## bare, step-free MnP-type IrSi(001) surface with Si as the terminating layer, (Ir) subsurface layer 0.89 Å below the top layer as cut, p(1×1) cell
PBEsol with spin–orbit coupling + Boltzmann transport results
remark: the same calculation in r2SCAN missed its lab check on pure metals
diffusivity of surface scattering, 1 - p (0 if perfectly specular): 0.589
current-direction-averaged slope of film resistivity versus inverse thickness per surface, thick-film limit: 43.74 μΩ cm nm
surface-scattering contribution to the resistivity–thickness product per surface, thick-film limit, current along [010]: 0.15 μΩ cm nm
surface-scattering contribution to the resistivity–thickness product per surface, thick-film limit, current along [100]: 87.37 μΩ cm nm
unrelaxed 1 − p, with p the Fuchs specularity parameter (0 for specular reflection): 0.451
dρ/d(1/t) per surface in the thick-film limit for specularity parameter p = 0: 74.23 μΩ cm nm

## elementary step N₂O* + * → N₂* + O* on Cu(111)
harmonic transition-state theory on rev-vdW-DF2 results
remark: this method missed its lab check on barriers; the saddle is mainly another motion than the bond's breaking
200 °C forward rate constant, log10(k/s⁻¹): 8.3
300 °C forward rate constant, log10(k/s⁻¹): 8.7
400 °C forward rate constant, log10(k/s⁻¹): 9.0
log10 of the reverse reaction rate per site in s⁻¹ at unit coverages and 300 °C: -9.4
common logarithm of the reaction probability per molecule striking the surface from the gas at 300 °C: -4.2